First-principles data

Zn2In2As2SeS in Pm, 1 + 1 superlattice
functional: EV93
calculated E_gap: 0.69 eV

orthorhombic ordered Ag₂In₀.₅Ga₀.₅ in Amm2, 1 + 1 superlattice
functional: r2SCAN meta-GGA
calculated E_gap: 0.00 eV

monoclinic ordered Hf₀.₅Zr₀.₅SnS₄ in P2₁/m, 2 + 2 superlattice
functional: HSE06+D3(BJ)
calculated E_gap: 0.88 eV

tetragonal Fe₄MnCoPt₄Ni₂ in P4mm, 1 + 1 superlattice
functional: HSE06 hybrid DFT
calculated E_gap: 0.00 eV

orthorhombic Co₄NiAg in Amm2
functional: vdW-DF-cx
calculated E_gap: 0.00 eV

trigonal YCu₃As₂ in P-3m1
functional: r2SCAN meta-GGA
calculated E_gap: 0.00 eV

triclinic In₂SeSH₂ in P1, 1 + 1 superlattice
functional: DFT-LDA
calculated E_gap: 1.34 eV

tetragonal SrMgPF in P4/nmm
functional: HSE06 hybrid DFT
calculated E_gap: 2.51 eV

orthorhombic Mg₂RuIrZn₂ in Amm2, 1 + 1 superlattice
functional: MGGAC
calculated E_gap: 0.00 eV

monoclinic AgAuO₂ in P2₁/m, 2 + 2 superlattice
functional: HSE06+D3(BJ)
calculated E_gap: 0.49 eV

Mo4IrRhCo2 in P4/nmm, 2 + 2 superlattice
functional: HSE06 hybrid DFT
calculated E_gap: 0.00 eV

trigonal NbSeS in P3m1, 1 + 1 superlattice
functional: PBEsol+DMFT
calculated E_gap: 0.00 eV